Simulation summary

According to DFT (r2SCAN), Sr5Al9 in R-3m has a lightness in the CIE L*a*b* color space of 79, a CIELAB a* of -1, a CIE b* of -3 and a CIE 1976 a,b chroma of 3.
At the DFT (r2SCAN) level, Ca4Rh7P6 in Im-3m shows a lightness in the CIE L*a*b* color space of 80, a CIELAB a* of -6, a CIE b* of 8 and a CIE 1976 a,b chroma of 10.
According to DFT (r2SCAN), Cu2Pd5Si in Pbam has a lightness in the CIE L*a*b* color space of 81, a CIELAB a* of 1, a CIE b* of 4 and a CIE 1976 a,b chroma of 5.
At the r²SCAN+rVV10 level, LaBa2S3 in P-3m1 shows a lightness in the CIE L*a*b* color space of 31, a CIELAB a* of 16, a CIE b* of -13 and a CIE 1976 a,b chroma of 21.
At the DFT (r2SCAN) level, SnCo2FeN in P4/mmm shows a lightness in the CIE L*a*b* color space of 78, a CIELAB a* of -3, a CIE b* of 2 and a CIE 1976 a,b chroma of 3.
At the DFT (r2SCAN) level, WNb in Fd-3m shows a lightness in the CIE L*a*b* color space of 80, a CIELAB a* of 1, a CIE b* of 2 and a CIE 1976 a,b chroma of 2.
According to DFT (r2SCAN), Ta6CoAs2 in P-62m has a lightness in the CIE L*a*b* color space of 78, a CIELAB a* of -1, a CIE b* of 3 and a CIE 1976 a,b chroma of 3.
According to DFT (r2SCAN), RhNb4S8 in P63/mmc has a lightness in the CIE L*a*b* color space of 65, a CIELAB a* of 1, a CIE b* of -6 and a CIE 1976 a,b chroma of 6.
At the DFT (r2SCAN) level, SrPd2Cu3 in P6/mmm shows a lightness in the CIE L*a*b* color space of 77, a CIELAB a* of 3, a CIE b* of 4 and a CIE 1976 a,b chroma of 5.
At the r²SCAN+rVV10 level, AgTlFr2I6 in Fm-3m shows a lightness in the CIE L*a*b* color space of 40, a CIELAB a* of -3, a CIE b* of -5 and a CIE 1976 a,b chroma of 6.
According to DFT (r2SCAN), Ga3Ag2Sc2 in Cmcm has a lightness in the CIE L*a*b* color space of 78, a CIELAB a* of -1, a CIE b* of 11 and a CIE 1976 a,b chroma of 11.
According to DFT (r2SCAN), GaIn2Hf9 in P4/mmm has a lightness in the CIE L*a*b* color space of 81, a CIELAB a* of 3, a CIE b* of 5 and a CIE 1976 a,b chroma of 6.
At the DFT (r2SCAN) level, BiInPd4 in C2/m shows a lightness in the CIE L*a*b* color space of 82, a CIELAB a* of 0.00, a CIE b* of 10 and a CIE 1976 a,b chroma of 10.
At the DFT (r2SCAN) level, Hf4GeAs3 in P-3m1 shows a lightness in the CIE L*a*b* color space of 72, a CIELAB a* of 4, a CIE b* of 6 and a CIE 1976 a,b chroma of 7.
According to DFT (r2SCAN), CuRu2Lu3 in P4/mmm has a lightness in the CIE L*a*b* color space of 75, a CIELAB a* of -4, a CIE b* of 3 and a CIE 1976 a,b chroma of 5.
At the DFT (r2SCAN) level, LaPdPt2Al2 in P-3m1 shows a lightness in the CIE L*a*b* color space of 83, a CIELAB a* of -3, a CIE b* of 9 and a CIE 1976 a,b chroma of 9.
According to DFT (r2SCAN), Ga2MgLa in Pnma has a lightness in the CIE L*a*b* color space of 77, a CIELAB a* of -1, a CIE b* of 0.00 and a CIE 1976 a,b chroma of 1.
According to DFT (r2SCAN), RhCa2O3 in Immm has a lightness in the CIE L*a*b* color space of 44, a CIELAB a* of 0.00, a CIE b* of -4 and a CIE 1976 a,b chroma of 4.
According to r²SCAN+rVV10, In2ScSe4 in R-3m has a lightness in the CIE L*a*b* color space of 50, a CIELAB a* of 2, a CIE b* of -15 and a CIE 1976 a,b chroma of 15.
At the DFT (r2SCAN) level, LaZnIn2 in Cmcm shows a lightness in the CIE L*a*b* color space of 82, a CIELAB a* of 0.00, a CIE b* of 0.00 and a CIE 1976 a,b chroma of 1.
According to DFT (r2SCAN), Mo4Nb2Si5 in Ibam has a lightness in the CIE L*a*b* color space of 77, a CIELAB a* of 1, a CIE b* of 2 and a CIE 1976 a,b chroma of 2.
At the DFT (r2SCAN) level, In6ZrY in P4/mmm shows a lightness in the CIE L*a*b* color space of 85, a CIELAB a* of -3, a CIE b* of 3 and a CIE 1976 a,b chroma of 4.
At the DFT (r2SCAN) level, Ru4CrNb5 in P4/mmm shows a lightness in the CIE L*a*b* color space of 82, a CIELAB a* of 2, a CIE b* of 2 and a CIE 1976 a,b chroma of 2.
At the DFT (r2SCAN) level, hexagonal close-packed Eu shows a lightness in the CIE L*a*b* color space of 76, a CIELAB a* of 1, a CIE b* of -1 and a CIE 1976 a,b chroma of 1.